Calculated properties

Compound; Symmetry; Method; Remark; Result
Ru3Ti(111); No. 221; r2SCAN; -; vacuum work function 4.6 eV
NbSr2TlO6; No. 14; r2SCAN; -; cell volume per atom 14 A^3/atom
TaSr2N3(010); No. 15; r2SCAN; -; r2SCAN-calculated energy of nondissociative adsorption of H2 -0.14 eV
HfBeN2(01-11); No. 156; PBEsol; may be polar; surface energy 1.4 J m⁻²